Calculated properties

- 4H-SiC (space group P63mc), S on C's site next to a vacancy of Si, 4H polytype, charge -1, C1 but nearly Cs symmetry, atom: the defect's S, with 3 Si as neighbours: DFT-r2SCAN highest single-atom vibrational wavenumber with all other atoms frozen 403 cm⁻¹, single-atom vibrational frequency along the axis of intermediate stiffness with all other atoms frozen 395 cm⁻¹, Einstein-oscillator wavenumber ν̃_E for one atom vibrating along its axis of smallest force constant in an otherwise rigid lattice 309 cm⁻¹